First-principles data

H_fcc/Ru(0001) at θ_H = 1, C atom (in C12H33HfN4, which has no bond to the surface; bonded to 3 H and C; one of 4 alike) of reacted Hf(NEtMe)4 (turned into C12H33HfN4 (with H from the slab, with no bond to the surface)), coverage 0.63 per nm² | r²SCAN on r²SCAN+rVV10 geometries (remark: other products may be lower) | Bader charge of C (ground state) 0.04 e | range of the initial-state C 1s shifts over the like atoms (highest less lowest) 0.45 eV